Computed values

rhombohedral IrTe$_{6}$Br$_{3}$ (#167)
functional: rev-vdW-DF2
volume: 31.1 Å^3/atom

PbMgS2 (P3m1), at 4 GPa
functional: optB86b-vdW
m$_{e}$*: 0.49 m_0

tetragonal Nb$_{3}$Mo$_{5}$ (#123)
functional: HSE12s
bulk elastic modulus: 254 GPa

SrCd3Ga2 (P6/mmm)
functional: DFT-r2SCAN
volume: 23.7 Å^3/atom

Ba2GaSnAs (P21/m)
functional: DFT-r2SCAN
unit-cell parameter a: 7.994 Å
b-axis lattice constant: 4.630 Å
c: 10.22 Å
ρ: 4.949 g cm⁻³
mean nearest-neighbour distance: 2.778 Å
conventional unit cell angle β: 107.4 degrees

orthorhombic Ag$_{3}$BrI$_{2}$ (#44)
functional: DFT-PBEsol
bulk elastic modulus: 35 GPa

trigonal ordered Al$_{0.5}$In$_{0.5}$SiTe$_{3}$ (#149)
functional: HSE03
theoretical bandgap: 1.04 eV

rhombohedral GaBN$_{2}$ (#160)
functional: DFT-PBEsol
static dielectric constant: 10.9

tetragonal KAlTe$_{2}$ (#84), +1.5% isotropic strain within the (001) plane
functional: evGW0@PBEsol
theoretical bandgap: 3.72 eV

tetragonal VAg$_{6}$In (#123)
functional: DFT-HSE06
remark: not the ground state
volume: 18.3 Å^3/atom

orthorhombic Rh$_{8}$FeCo (#65)
functional: DFT-PBEsol
heat of formation: 0.01 eV/atom

hexagonal CuAl$_{3}$ (#194)
functional: DFT-PBEsol
volume: 15.6 Å^3/atom